Computed values

HSE06 run on Ba2Mg2As3 (space group C2/m) finished: calculated band gap = 0.89 eV
HSE06 run on TlCeNbO5 (space group C2/c) finished: calculated band gap = 3.46 eV